Calculated properties

When Nb substituting for Ta (site 2 of 3) in Ta5Rh in P4/mmm (1 in 20) is calculated with DFT-r2SCAN, the a is 3.256 Å, the cell length c is 9.760 Å, the average nearest-neighbor distance at the 14-coordinate dopant site is 3.002 Å and the relative change in volume per atom is 0.048 %.
We ran DFT-PBEsol on La$_{4}$Y$_{4}$BiSb$_{3}$ in I4mm and found that its average volume per atom is 30.4 Å³/atom.
When neutral V$_{\mathrm{O}}$ in CaH$_{2}$O$_{2}$ in P$\bar{3}$m1 (pure-element reservoirs, 45-atom supercell) is calculated with DFT (LDA) (remark: doubtful: it includes the strain energy of another functional's geometry), the ΔE$_{f}$ is 4.71 eV.
When the LiYF$_{4}$(001) surface in I4$_{1}$/a (5.3 Å slab) is calculated with DFT-PBEsol, the valence band maximum below the vacuum level is 8.78 eV.
When Ca$_{\mathrm{Y}}$ in YNbNi$_{2}$Sn$_{2}$ in R3m (substituted fraction x = 1/4) is calculated with DFT-r2SCAN, the computed widest band gap in the vicinity of the Fermi level is 0.361 eV and the computed HOMO-LUMO gap is 0.000 eV.
When a (100) film of MnNi4Ge (about 11 Å thick (on the ordered crystal's own axes), with Pd for the outermost Ni) is calculated with DFT-PBEsol, the total magnetic moment per atom is 0.65 μB/atom.
When Ti$_{2}$TaNi in P4/mmm is calculated with MACE-MPA-0 (machine-learned potential) (remark: doubtful: it relaxed to a cell whose proportions differ from the given one's by over 8%), the average volume per atom is 15.5 Å³/atom.
We ran SevenNet-l3i5+D3(BJ) (machine-learned potential) on Cd5SeS2Te2 in Cm and found that its transverse sound velocity v$_{t}$ of the polycrystalline aggregate is 1.494 km/s and its Debye characteristic temperature from elastic data is 162.8 K.
When TiMn$_{2}$Sb in Fm$\bar{3}$m is calculated with vdW-DF2, the total magnetic moment per atom is 0.23 μB/atom.
We ran PET-OMAD-S (machine-learned potential) on Pd$_{2}$AgSn$_{4}$ in C2/m and found that its average volume per atom is 21.6 Å³/atom.
We ran DFT-PBEsol on the CsInVCl$_{6}$(11$\bar{2}$0) surface in P312 (13.0 Å slab) (remark: not the ground state) and found that its total magnetic moment per atom is 0.33 μB/atom.
We ran DFT-PBEsol on the NbZnGa(100) surface in P4/nmm (9.2 Å slab) and found that its N(E) within ~0.2 eV of E$_{F}$ is 0.578 states/eV per atom.